Relaxed structures from a DFT study of a free-standing 0.48 nm diameter [110] nanowire of Al3Hf (I4/mmm); D022 structure, 6 atoms per repeat

They can include metastable forms, forms that only their symmetry keeps from distorting, and reference structures, such as a clean host or a free molecule. Many lattices were held, and may come from another functional.

A wire (4 Al and 2 Hf atoms), relaxed in PBEsol:
6
Lattice="5.5423 0 0 0 14.1 0 0 -7.05 12.211" pbc="T F F"
Hf 0 2.629 5.214
Hf 2.771 4.421 5.214
Al 2.771 1.775 5.732
Al 0 5.275 5.732
Al 1.386 3.525 7.371
Al 4.157 3.525 7.371

A wire (4 Al and 2 Hf atoms), relaxed in r2SCAN:
6
Lattice="5.5423 0 0 0 14.1 0 0 -7.05 12.211" pbc="T F F"
Hf 0 2.588 5.216
Hf 2.771 4.462 5.216
Al 2.771 1.788 5.742
Al 0 5.262 5.742
Al 1.386 3.525 7.359
Al 4.157 3.525 7.359

A wire (4 Al and 2 Hf atoms, net moment 1.8 μB), relaxed in r2SCAN:
6
Lattice="5.5423 0 0 0 14.1 0 0 -7.05 12.211" pbc="T F F"
Hf 0 2.706 5.169
Hf 2.771 4.344 5.171
Al 2.771 1.738 5.749
Al 0 5.312 5.75
Al 1.384 3.525 7.397
Al 4.158 3.525 7.397
